formula; symmetry; case; theory; nearest F–Cu separation [Å]; off-centre shift of fluorine relative to its lattice site [Å]
Cu; #225; substitutional Al-F pair (both on Cu sites), 108-site supercell, 2.97 Å apart, on lattice sites 2.53 Å apart, sharing no host neighbours; r²SCAN; 2.16; 0.53